{"formula": "Mg3ZnO4", "sg": "Pm-3m", "xc": "a search for surface states (r2SCAN)", "calculated band gap narrowing due to unoccupied surface states [eV]": 0.59, "calculated extension of filled surface states into the gap from the valence band edge [eV]": 0.19, "calculated total in-gap energy width of surface states [eV]": 0.78}
{"formula": "fresnoite (Ba2TiSi2O8)", "xc": "a search for surface states (r2SCAN)", "remark": "may differ on a face or cut of like energy; a learned potential puts a cut that couldn't be used 0.42 J/m² lower", "calculated band gap narrowing due to unoccupied surface states [eV]": 0.48, "calculated extension of filled surface states into the gap from the valence band edge [eV]": 1.19, "calculated total in-gap energy width of surface states [eV]": 1.66}
{"formula": "Cd3PCl3", "sg": "P-3m1", "xc": "a search for surface states (r2SCAN+rVV10)", "remark": "may differ on a face or cut of like energy", "calculated band gap narrowing due to unoccupied surface states [eV]": 0.00, "calculated extension of filled surface states into the gap from the valence band edge [eV]": 0.77, "calculated total in-gap energy width of surface states [eV]": 0.77}
{"formula": "Ga2SiTe", "sg": "I-42d", "xc": "a search for surface states (r2SCAN)", "calculated band gap narrowing due to unoccupied surface states [eV]": 0.28, "calculated extension of filled surface states into the gap from the valence band edge [eV]": 0.00, "calculated total in-gap energy width of surface states [eV]": 0.28}
{"formula": "MgHgSn2P4", "sg": "I-4", "xc": "a search for surface states (r2SCAN+rVV10)", "remark": "may differ on a face or cut of like energy", "calculated band gap narrowing due to unoccupied surface states [eV]": 0.00, "calculated extension of filled surface states into the gap from the valence band edge [eV]": 0.34, "calculated total in-gap energy width of surface states [eV]": 0.34}
{"formula": "chalcopyrite CdSnP2", "sg": "I-42d", "xc": "a search for surface states (r2SCAN)", "remark": "may differ on a face or cut of like energy", "calculated band gap narrowing due to unoccupied surface states [eV]": 0.00, "calculated extension of filled surface states into the gap from the valence band edge [eV]": 0.00, "calculated total in-gap energy width of surface states [eV]": 0.00}
{"formula": "Cu2Ga2Te3S", "sg": "C2", "xc": "a search for surface states (r2SCAN)", "remark": "may differ on a face or cut of like energy", "calculated band gap narrowing due to unoccupied surface states [eV]": 0.00, "calculated extension of filled surface states into the gap from the valence band edge [eV]": 0.00, "calculated total in-gap energy width of surface states [eV]": 0.00}
{"formula": "Pb2TeSe", "sg": "R-3m", "xc": "a search for surface states (r2SCAN+rVV10)", "calculated band gap narrowing due to unoccupied surface states [eV]": 0.00, "calculated extension of filled surface states into the gap from the valence band edge [eV]": 0.00, "calculated total in-gap energy width of surface states [eV]": 0.00}
{"formula": "Tl2Cu2SnTe4", "sg": "Fmm2", "xc": "a search for surface states (r2SCAN)", "remark": "may differ on a face or cut of like energy; a narrow gap among heavy atoms, without spin-orbit coupling", "calculated band gap narrowing due to unoccupied surface states [eV]": 0.00, "calculated extension of filled surface states into the gap from the valence band edge [eV]": 0.00, "calculated total in-gap energy width of surface states [eV]": 0.00}
{"formula": "Zn2GaPN4", "sg": "I-4", "xc": "a search for surface states (r2SCAN)", "calculated band gap narrowing due to unoccupied surface states [eV]": 0.37, "calculated extension of filled surface states into the gap from the valence band edge [eV]": 0.91, "calculated total in-gap energy width of surface states [eV]": 1.28}
{"formula": "SmAgZnP2", "sg": "P3m1", "xc": "a search for surface states (r2SCAN)", "remark": "a learned potential puts a cut that couldn't be used 0.29 J/m² lower; 4f levels left out", "calculated band gap narrowing due to unoccupied surface states [eV]": 0.00, "calculated extension of filled surface states into the gap from the valence band edge [eV]": 0.00}
{"formula": "GaAl3N4", "sg": "Cm", "xc": "a search for surface states (r2SCAN)", "remark": "may differ on a face or cut of like energy", "calculated band gap narrowing due to unoccupied surface states [eV]": 0.83, "calculated extension of filled surface states into the gap from the valence band edge [eV]": 0.35, "calculated total in-gap energy width of surface states [eV]": 1.18}
{"formula": "weberite-type Ho3TaO7", "xc": "a search for surface states (r2SCAN)", "remark": "4f levels left out", "calculated band gap narrowing due to unoccupied surface states [eV]": 0.00, "calculated extension of filled surface states into the gap from the valence band edge [eV]": 0.14, "calculated total in-gap energy width of surface states [eV]": 0.14}
{"formula": "Ga2Si2O7", "sg": "P21/c", "xc": "a search for surface states (r2SCAN)", "calculated band gap narrowing due to unoccupied surface states [eV]": 0.08, "calculated extension of filled surface states into the gap from the valence band edge [eV]": 0.66, "calculated total in-gap energy width of surface states [eV]": 0.74}
{"formula": "Sr3Nd4O9", "sg": "Cc", "xc": "a search for surface states (r2SCAN)", "remark": "4f levels left out", "calculated band gap narrowing due to unoccupied surface states [eV]": 1.88, "calculated extension of filled surface states into the gap from the valence band edge [eV]": 0.35, "calculated total in-gap energy width of surface states [eV]": 2.23}
{"formula": "InGaS3", "sg": "P61", "xc": "a search for surface states (r2SCAN+rVV10)", "remark": "may differ on a face or cut of like energy", "calculated band gap narrowing due to unoccupied surface states [eV]": 0.00, "calculated extension of filled surface states into the gap from the valence band edge [eV]": 0.25, "calculated total in-gap energy width of surface states [eV]": 0.25}
{"formula": "orthorhombic CaTiO3", "xc": "a search for surface states (r2SCAN)", "remark": "may differ on a face or cut of like energy", "calculated band gap narrowing due to unoccupied surface states [eV]": 0.00, "calculated extension of filled surface states into the gap from the valence band edge [eV]": 0.24, "calculated total in-gap energy width of surface states [eV]": 0.24}
{"formula": "BaCd2O3", "sg": "Pmmn", "xc": "a search for surface states (r2SCAN)", "calculated band gap narrowing due to unoccupied surface states [eV]": 0.00, "calculated extension of filled surface states into the gap from the valence band edge [eV]": 0.00, "calculated total in-gap energy width of surface states [eV]": 0.00}
{"formula": "BeP2", "sg": "C2/c", "xc": "a search for surface states (r2SCAN)", "remark": "may differ on a face or cut of like energy", "calculated band gap narrowing due to unoccupied surface states [eV]": 0.03, "calculated extension of filled surface states into the gap from the valence band edge [eV]": 0.00, "calculated total in-gap energy width of surface states [eV]": 0.03}
{"formula": "Ag3SbTe3", "sg": "R-3", "xc": "a search for surface states (r2SCAN+rVV10)", "remark": "may differ on a face or cut of like energy", "calculated band gap narrowing due to unoccupied surface states [eV]": 0.18, "calculated extension of filled surface states into the gap from the valence band edge [eV]": 0.00, "calculated total in-gap energy width of surface states [eV]": 0.18}
{"formula": "AgZn2AlS4", "sg": "I-42m", "xc": "a search for surface states (r2SCAN)", "remark": "may differ on a face or cut of like energy", "calculated band gap narrowing due to unoccupied surface states [eV]": 0.00, "calculated extension of filled surface states into the gap from the valence band edge [eV]": 0.24, "calculated total in-gap energy width of surface states [eV]": 0.24}
{"formula": "BaZn2O3", "sg": "Immm", "xc": "a search for surface states (r2SCAN)", "remark": "may differ on a face or cut of like energy", "calculated band gap narrowing due to unoccupied surface states [eV]": 0.09, "calculated extension of filled surface states into the gap from the valence band edge [eV]": 0.00, "calculated total in-gap energy width of surface states [eV]": 0.09}
{"formula": "CdSnSbP", "sg": "Cc", "xc": "a search for surface states (r2SCAN+rVV10)", "remark": "may differ on a face or cut of like energy; a learned potential puts a cut that couldn't be used 0.09 J/m² lower; a narrow gap among heavy atoms, without spin-orbit coupling", "calculated band gap narrowing due to unoccupied surface states [eV]": 0.00, "calculated extension of filled surface states into the gap from the valence band edge [eV]": 0.00, "calculated total in-gap energy width of surface states [eV]": 0.00}
{"formula": "Ca3Ga4O9", "sg": "Cmm2", "xc": "a search for surface states (r2SCAN)", "remark": "may differ on a face or cut of like energy; a learned potential puts a cut that couldn't be used 0.14 J/m² lower", "calculated band gap narrowing due to unoccupied surface states [eV]": 0.04, "calculated extension of filled surface states into the gap from the valence band edge [eV]": 0.87, "calculated total in-gap energy width of surface states [eV]": 0.91}
{"formula": "Y3InO6", "sg": "R-3", "xc": "a search for surface states (r2SCAN)", "calculated band gap narrowing due to unoccupied surface states [eV]": 0.70, "calculated extension of filled surface states into the gap from the valence band edge [eV]": 0.84, "calculated total in-gap energy width of surface states [eV]": 1.54}
{"formula": "Sr4In6O13", "sg": "Iba2", "xc": "a search for surface states (r2SCAN)", "remark": "may differ on a face or cut of like energy", "calculated band gap narrowing due to unoccupied surface states [eV]": 0.00, "calculated extension of filled surface states into the gap from the valence band edge [eV]": 0.09, "calculated total in-gap energy width of surface states [eV]": 0.09}
{"formula": "In7AlSb8", "sg": "F-43m", "xc": "a search for surface states (r2SCAN+rVV10)", "remark": "a narrow gap among heavy atoms, without spin-orbit coupling", "calculated band gap narrowing due to unoccupied surface states [eV]": 0.00, "calculated extension of filled surface states into the gap from the valence band edge [eV]": 0.00, "calculated total in-gap energy width of surface states [eV]": 0.00}
{"formula": "YGaN2", "sg": "Pmc21", "xc": "a search for surface states (r2SCAN)", "calculated band gap narrowing due to unoccupied surface states [eV]": 0.00, "calculated extension of filled surface states into the gap from the valence band edge [eV]": 0.04, "calculated total in-gap energy width of surface states [eV]": 0.04}
{"formula": "CuAu-I ordered InGaAs2", "xc": "a search for surface states (r2SCAN)", "remark": "may differ on a face or cut of like energy", "calculated band gap narrowing due to unoccupied surface states [eV]": 0.00, "calculated extension of filled surface states into the gap from the valence band edge [eV]": 0.00, "calculated total in-gap energy width of surface states [eV]": 0.00}
{"formula": "Ga7AlAs8", "sg": "F-43m", "xc": "a search for surface states (r2SCAN)", "calculated band gap narrowing due to unoccupied surface states [eV]": 0.00, "calculated extension of filled surface states into the gap from the valence band edge [eV]": 0.00, "calculated total in-gap energy width of surface states [eV]": 0.00}
{"formula": "AgAl3As2Se2", "sg": "P-4m2", "xc": "a search for surface states (r2SCAN)", "calculated band gap narrowing due to unoccupied surface states [eV]": 0.00, "calculated extension of filled surface states into the gap from the valence band edge [eV]": 0.00, "calculated total in-gap energy width of surface states [eV]": 0.00}
{"formula": "InSbSe", "sg": "Pnma", "xc": "a search for surface states (r2SCAN+rVV10)", "remark": "may differ on a face or cut of like energy", "calculated band gap narrowing due to unoccupied surface states [eV]": 0.00, "calculated extension of filled surface states into the gap from the valence band edge [eV]": 0.01, "calculated total in-gap energy width of surface states [eV]": 0.01}